Computed values

We ran r2SCAN on Ta substituting for Ba in BaNiO3 (P63mc) (1 in 6) and found that its net spin magnetization integrated over the cell is 3 μ_B and its largest atomic spin magnetic moment is 0.869 μ_B.

We ran r2SCAN+D3(BJ) on a neutral vacant Al site (Va(Al)) in AlGa2InP4 (I-4, No. 82) (simulation box of 40 atoms) and found that its net spin magnetization integrated over the cell is 2.992 μ_B and its largest atomic spin magnetic moment is 0.341 μ_B.

When Sb substituting for Se in BaYAgS2Se (Cmcm) (1 in 6) is calculated with r2SCAN+D3(BJ), the net spin magnetization integrated over the cell is 1 μ_B and the largest atomic spin magnetic moment is 0.242 μ_B.

We ran PBEsol on Rb substituting for Ba in Ba2ZnSi2O7 (C2/c) (25% Rb) and found that its net spin magnetization integrated over the cell is 0.999 μ_B and its largest atomic spin magnetic moment is 0.127 μ_B.

We ran LDA on a neutral Mn-on-At antisite in MnAt2 (C2/m) (36-atom cell) and found that its net spin magnetization integrated over the cell is 4.043 μ_B and its largest atomic spin magnetic moment is 4.726 μ_B.

We ran PBEsol on As replacing O (As(O)) (next to 1 Sn and 2 Ti) in O4Sn2Ti (P42/mbc, No. 135) (substitution level 1/16) (remark: doubtful) and found that its net spin magnetization integrated over the cell is 0.273 μ_B and its largest atomic spin magnetic moment is 0.068 μ_B.

When Hg substituting for Ga in In3GaSe4 (P3m1) (1 in 4) is calculated with r2SCAN+D3(BJ) (remark: doubtful: the moment doesn't fit the electron count, so bands are partly filled on this k-mesh), the net spin magnetization integrated over the cell is 0.557 μ_B and the largest atomic spin magnetic moment is 0.035 μ_B.

When neutral H at an interstitial site (H(i)) in AcFeO4Sr (I4mm, No. 107) (simulation box of 35 atoms) is calculated with HSE12, the net spin magnetization integrated over the cell is 24 μ_B and the largest atomic spin magnetic moment is 4.133 μ_B.